DFT results

* reaction Ru(C6H6)(chd)(g) + 5 H2(g) → Ru(s) + 6 C2H4(g), chd: 1,3-cyclohexadiene: CCSD(T) with measured sublimation enthalpies reaction enthalpy at 298 K 0.57 eV
* reaction MoOCl4(g) + Si2H6(g) → Mo(s) + 2 SiCl2(g) + 3 H2(g) + 1/2 O2(g): ωB97M-V with measured sublimation enthalpies (remark: this method missed its lab check) reaction enthalpy at 298 K 0.72 eV
* reaction Rh(Me-amd)(CO)2(g) + 2 NH3(g) → Rh(s) + 4 HCN(g) + 2 CO(g) + 11/2 H2(g), Me-amd: N,N'-dimethylacetamidinate: CCSD(T) with measured sublimation enthalpies reaction enthalpy at 298 K 6.41 eV